a-SiO₂ terminated by OH at an areal density of 4.1 nm⁻², those unreacted O-H bonds that were held in place (3 per cell) around the step (O)2HfCl2* + H2O → (O)2HfCl(OH)* + HCl (earlier: HfCl4 binds at O-H and loses Cl as HCl, then the grafted group loses Cl as HCl to another O-H), 1.5 nm² cell by finite-field PBEsol (remark: not checked against measurements; one small patch, and a learned potential made the glass; the product may have lower forms; each bond is taken as a local mode) => summed infrared intensity of their stretches (after the step, field normal to the surface) 224 km/mol
otherwise H-covered Si(110), those unreacted Si-H bonds that were held in place (8 per cell) around the step SiH3Cl(g) → SiH3* + Cl* (at two bonded surface atoms (bare Si and bare Si)), 1.3 nm² cell by finite-field PBEsol (remark: not checked against measurements; each bond is taken as a local mode) => summed infrared intensity of their stretches (before the step, field normal to the surface) 59 km/mol
a-InGaZnO₄ terminated by OH at an areal density of 6.9 nm⁻², those unreacted O-H bonds that were held in place (7 per cell) around the step O-H* + ZnEt2 → O-ZnEt* + C2H6, 1.2 nm² cell by finite-field PBEsol (remark: not checked against measurements; one small patch, and a learned potential made the glass; the product may have lower forms; each bond is taken as a local mode) => summed infrared intensity of their stretches (after the step, field normal to the surface) 47 km/mol